Q: What does CCSD(T)//ωB97X-D3(BJ) give for the gas-phase dissociative ionization e⁻ + Mg(NH2)(NEt2) → Mg(NEt2)⁺ (rearranged) + NH2 + 2 e⁻ (remark: not checked against measurements)?
A: The 0 K thermochemical threshold energy is 10.21 eV.

Task: estimate the CCSD(T)//ωB97X-D3(BJ) result for the gas-phase dissociative ionization e⁻ + SiF(NMe2) → SiF + NMe2⁺ (rearranged) + 2 e⁻ (remark: not checked against measurements).
Answer: 0 K thermochemical threshold energy 9.96 eV

Q: What does ωB97M-V//ωB97X-D3(BJ) give for gas-phase electron-impact loss of the hmds ligand as a rearranged cation from GeF(hmds), leaving neutral GeF with 2 e⁻ in the final state (hmds: bis(trimethylsilyl)amido) (remark: not checked against measurements)?
A: The 0 K thermochemical threshold energy is 9.60 eV.

Task: estimate the CCSD(T)//ωB97X-D3(BJ) result for the gas-phase DEA reaction TaF₄(NCO) + e⁻ → TaF₃(NCO) + F⁻ (remark: not checked against measurements).
Answer: 0 K thermochemical threshold energy 2.62 eV

Q: What does PBE0-D3(BJ)//ωB97X-D3(BJ) give for the gas-phase dissociative electron attachment e⁻ + Hf(SiCl3)(NMe2)3 → Hf(NMe2)3 + SiCl3⁻ (remark: not checked against measurements)?
A: The 0 K thermochemical threshold energy is 0.70 eV.

Q: What does CCSD(T)//ωB97X-D3(BJ) give for the gas-phase dissociative electron attachment e⁻ + MoCp(OH)2 → MoCp(OH)⁻ + OH (remark: not checked against measurements; a ground state's spin is unsure)?
A: The 0 K thermochemical threshold energy is 3.26 eV.

Q: What does PBE0-D3(BJ)//ωB97X-D3(BJ) give for the gas-phase ion-pair formation e⁻ + Pd(OH)(hfac) → Pd(OH)⁺ + hfac⁻ + e⁻ (hfac: hexafluoroacetylacetonato) (remark: not checked against measurements)?
A: The 0 K thermochemical threshold energy is 7.87 eV.

Task: estimate the CCSD(T)//ωB97X-D3(BJ) result for electron-impact ion-pair formation from gas-phase (SiCl₃)₂O giving rearranged SiCl₃OSiCl₂⁺ and Cl⁻ (parent molecule: hexachlorodisiloxane) (remark: not checked against measurements).
Answer: 0 K thermochemical threshold energy 8.45 eV

Q: What does CCSD(T)//ωB97X-D3(BJ) give for the gas-phase ion-pair formation e⁻ + Ru(CO)3(NH3) → Ru(CO)3⁻ + NH3⁺ + e⁻ (remark: not checked against measurements; some of this molecule's thresholds have a large triples correction)?
A: The 0 K thermochemical threshold energy is 9.85 eV.

Q: What does ωB97M-V//ωB97X-D3(BJ) give for the gas-phase dissociative electron attachment e⁻ + Si(OMe)3(acac) → Si(OMe)2(acac)⁻ (rearranged) + OCH3 (acac: acetylacetonato) (remark: not checked against measurements)?
A: The 0 K thermochemical threshold energy is 2.54 eV.

Q: What does B2GP-PLYP-D3(BJ)//ωB97X-D3(BJ) give for the fragmentation of an isolated Mn(CF₃)(CO)₄ molecule into Mn(CF₃)(CO)₃⁻ and CO upon electron attachment (remark: not checked against measurements; the double hybrid and the other functionals disagree; spin-contaminated)?
A: The 0 K thermochemical threshold energy is 0.23 eV.

Q: What does PBE0-D3(BJ)//ωB97X-D3(BJ) give for the gas-phase dissociative ionization e⁻ + LaCl3(thf) → LaCl2(thf) + Cl⁺ + 2 e⁻ (thf: tetrahydrofuran) (remark: not checked against measurements)?
A: The 0 K thermochemical threshold energy is 18.51 eV.

Task: estimate the r2SCAN-D4//ωB97X-D3(BJ) result for the gas-phase dissociative ionization e⁻ + NbF5(OMe2) → NbF5⁺ + Me2O + 2 e⁻ (remark: not checked against measurements).
Answer: 0 K thermochemical threshold energy 14.17 eV

Task: estimate the CCSD(T)//ωB97X-D3(BJ) result for the gas-phase dissociative electron attachment e⁻ + SnCl2(SMe2) → SnCl(SMe2)⁻ (as loosely held pieces) + Cl (remark: not checked against measurements).
Answer: 0 K thermochemical threshold energy 3.05 eV

Task: estimate the CCSD(T)//ωB97X-D3(BJ) result for the gas-phase dissociative electron attachment e⁻ + AsPhCl2 → AsCl2 + Ph⁻ (remark: not checked against measurements).
Answer: 0 K thermochemical threshold energy 2.03 eV

Task: estimate the ωB97M-V//ωB97X-D3(BJ) result for the gas-phase dissociative ionization e⁻ + MnCp(CO)2(CNMe) → MnCp(CO)(CNMe)⁺ + CO + 2 e⁻ (CNMe: methyl isocyanide) (remark: far from the other functionals; a ground state's spin is unsure).
Answer: 0 K thermochemical threshold energy 7.26 eV